r2SCAN+rVV10 shifted to the HSE06 gap gives KAgBr4 [C2/c] a calculated absorption onset energy minus bandgap of 0.02 eV, a direct absorption edge (α = 10 μm⁻¹) of 1.50 eV, a linear absorption coefficient (direct transitions, 589 nm) of 41 per μm and a maximum theoretical PV efficiency for a 0.5-micrometer-thick absorber (direct absorption only) of 32.5 %.